Calculated properties

With HSE06, we obtain for an Ag dopant on a Ga site (AgGa) in hexagonal GaN (charge 0, spin 1, about Cs symmetry, nucleus: Ga with 4 N at 1.92 to 1.96 Å, 3.86 Å from the atom with the most spin, mean of 2 alike) a ⁶⁹Ga quadrupole coupling constant of 5.67 MHz, an EFG asymmetry (V_xx − V_yy)/V_zz of 0.75, an atomic spin population (Voronoi partitioning) of 0.003 electrons, a N_s↑ − N_s↓ in the atom's PAW sphere of -0.001 electrons and an integrated d spin density inside the atomic PAW sphere of 0.004 electrons.

Calculations on the Ge-Mg pair (GeGa–MgGa) in β-Ga₂O₃ (space group C2/m) (charge +1, spin 1/2, on the Ga site with 4 O at a mean 1.84 Å and the Ga site with 6 O at a mean 2.00 Å, about C1 symmetry, nucleus: Ga with 4 O at 1.82 to 1.90 Å, 1.9 Å from the atom with the most spin, the lower in isotropic coupling's size of 2 such) with PBEsol on HSE06 geometries yield a ⁶⁹Ga quadrupole coupling constant of 26.7 MHz and an atomic spin population (Voronoi partitioning) of -0.003 electrons.